Computed values

We ran LC-ωPBE on a Si dangling bond (backed by three O) near the interface of SiO2 on Si(001) under 1.5% biaxial tension (3.6 Å into the amorphous SiO2 from interface 2, total charge 0, reaction: Si• + H2 → Si-H + H) (remark: one path at one site in one model; the same calculation in HSE06 missed its lab check) and found that its energy of the initial state relative to the neutral dangling bond alone and H2 in the gas is 0.04 eV, its energy of the transition state relative to the neutral dangling bond alone and H2 in the gas is 0.56 eV, its energy of the final state relative to the neutral dangling bond alone and H2 in the gas is 0.30 eV and its reaction energy from separated reactants to separated products is 0.27 eV.
When a threefold-coordinated C atom with one dangling bond and three Si neighbours, near the interface between SiO₂ and the polar (0001) and (000-1) faces of 4H-SiC (model no. 3) (0.8 Å into the 4H-SiC from interface 2, the C face, (000-1), of 4H-SiC against SiO2, total charge 0, reaction: C• + H2 → C-H + H) is calculated with r2SCAN+rVV10 (remark: one path at one site in one model; the same calculation in HSE06 missed its lab check), the energy of the initial state relative to the neutral dangling bond alone and H2 in the gas is 0.67 eV, the energy of the transition state relative to the neutral dangling bond alone and H2 in the gas is 0.73 eV, the energy of the final state relative to the neutral dangling bond alone and H2 in the gas is 0.55 eV and the reaction energy from separated reactants to separated products is 0.30 eV.
We ran HISS on a dangling bond on an N atom bonded to two Si, near Si₃N₄/polar-GaN interfaces (3.3 Å into the amorphous Si3N4 from interface 2, the N face, (000-1), of GaN against Si3N4, total charge 0, reaction: N• + H2 → N-H + H) (remark: one path at one site in one model; the released atom ends up bonded, not free; not checked against measurements) and found that its energy of the initial state relative to the neutral dangling bond alone and H2 in the gas is 0.28 eV and its reaction energy from separated reactants to separated products is 0.01 eV.